Computed values

At the DFT-HSE06 level, Nb substituting for Sn (next to 2 S and 4 Te) in TiSn3S4Te4 (C2) (1 in 6) shows a mean density of states in a window of roughly ±0.4 eV centred on E_F of 0.225 states/eV per atom. According to HSE12s, a neutral native indium interstitial in Ba3In4Ge2 (C2/m, monoclinic) (cell size N_atoms = 27) has a mean density of states in a window of roughly ±0.4 eV centred on E_F of 0.359 states/eV per atom. At the DFT-HSE06 level, a tungsten atom occupying a molybdenum lattice site in Nb2Mo2AlC3 (P63/mmc, hexagonal) (25% W substitution) shows a mean density of states in a window of roughly ±0.4 eV centred on E_F of 0.357 states/eV per atom. According to r2SCAN+rVV10, a gold atom occupying a copper lattice site in Nb2Ni9Cu (P4/mmm, tetragonal) (1 out of 4) has a mean density of states in a window of roughly ±0.4 eV centred on E_F of 0.610 states/eV per atom.